Computed values

SevenNet-0 (machine-learned potential) run on hexagonal MoAs [P63/mmc] finished: volume per atom = 16.5 Å^3/atom